Calculated properties

1. ordered Sc0.5In0.5N in R-3m: LDA direction-averaged hole mass m_h (harmonic mean) 0.415 m_e
2. CdMgO4Sn2 in P4mm: LDA direction-averaged hole mass m_h (harmonic mean) 0.656 m_e
3. CaCl2 in P42/mnm: PBE direction-averaged hole mass m_h (harmonic mean) 2.286 m_e
4. SbFeO2F2 in C2/c, +1% biaxial strain in the (100) plane: PBEsol (remark: doubtful) direction-averaged hole mass m_h (harmonic mean) 1.002 m_e
5. HfZrGe2O8 in I-4, +1.6% biaxial strain in the (001) plane: PBE (remark: doubtful) direction-averaged hole mass m_h (harmonic mean) 5.429 m_e
6. Be2CLi2Se in P4mm: r2SCAN+D4 direction-averaged hole mass m_h (harmonic mean) 0.718 m_e
7. ordered W0.5Mo0.5S2 in R3m: GFN1-xTB (tight binding) (remark: doubtful: it relaxed to a cell whose proportions differ from the given one's by over 8%) direction-averaged hole mass m_h (harmonic mean) 0.662 m_e
8. AlClO in Pmmn: rev-vdW-DF2 (remark: doubtful) direction-averaged hole mass m_h (harmonic mean) 1.783 m_e
9. γ-Li3AsO4 in Pnma, +1.5% biaxial strain in the (001) plane: PBE (remark: doubtful) direction-averaged hole mass m_h (harmonic mean) 4.591 m_e
10. Hf2O8SnZr in P1, +2.4% uniaxial strain along [001]: PBEsol (remark: doubtful) direction-averaged hole mass m_h (harmonic mean) 2.134 m_e
11. CaCdFP in P4/nmm: r²SCAN (remark: doubtful) direction-averaged hole mass m_h (harmonic mean) 0.471 m_e
12. C2Na2Pd in P-3m1, at 10 GPa: optB88-vdW direction-averaged hole mass m_h (harmonic mean) 1.730 m_e
13. perovskite CdCsF3, +1.2% uniaxial strain along [001]: GLLB-SC (remark: doubtful) direction-averaged hole mass m_h (harmonic mean) 1.019 m_e
14. OSb2Te2, atomically thin sheet: PBE direction-averaged hole mass m_h (harmonic mean) 0.471 m_e
15. CN4Si2 in P2_1/m: PBE direction-averaged hole mass m_h (harmonic mean) 1.034 m_e
16. WSTe in R3m: LDA direction-averaged hole mass m_h (harmonic mean) 0.828 m_e
17. GeSb2Se4 in R3m: r²SCAN (remark: doubtful: the gap is so narrow that the bands may be inverted) direction-averaged hole mass m_h (harmonic mean) 0.193 m_e
18. ordered ZrS0.5Se1.5, atomically thin sheet: r²SCAN direction-averaged hole mass m_h (harmonic mean) 0.229 m_e
19. Ba2ScNbO6 in Pmm2, +2.4% biaxial strain in the (010) plane, other dimensions held: rev-vdW-DF2 direction-averaged hole mass m_h (harmonic mean) 1.783 m_e
20. O2Si in C2: PBE (remark: doubtful) direction-averaged hole mass m_h (harmonic mean) 4.715 m_e
21. 15R-SZn: PBEsol direction-averaged hole mass m_h (harmonic mean) 0.388 m_e [measured: SZn (phase not stated): hole mass 0.58 m_e]
22. 51R-CSi, +3% biaxial strain in the (0001) plane: PBE direction-averaged hole mass m_h (harmonic mean) 0.512 m_e, elastic strain energy 31.68 meV per atom, average in-plane stress (σ_xx + σ_yy)/2 (tensile > 0) 15.25 GPa [measured: unstrained CSi (α, hexagonal, P63mc): hole mass 1 m_e]
23. KAgGeS3 in P21: r2SCAN+D3(BJ) (remark: doubtful) direction-averaged hole mass m_h (harmonic mean) 2.032 m_e
24. Al3AsPSb in Imm2: PBEsol direction-averaged hole mass m_h (harmonic mean) 0.239 m_e, Hill-averaged shear modulus G_H 36.41 GPa, E_VRH 92.90 GPa, ν_H 0.276, empirical-model Hv 5.498 GPa